Task: estimate the r2SCAN+rVV10 result for dicarbonyl(methylcyclopentadienyl)(nitrosyl)molybdenum adsorbed on a full inhibitor layer of acetylacetone (enol) (bound by Hacac → C5H7O2* + ½ H2; 3.3 per nm²), less one molecule per cell, on bare Mo(110) (1.54 nm² cell).
Answer: minimum O(molecule)–Mo(surface) distance 2.25 Å, height of the precursor Mo atom above the topmost heavy atom of the undisturbed layer 1.6 Å and net Bader charge of the adsorbed molecule -0.38 e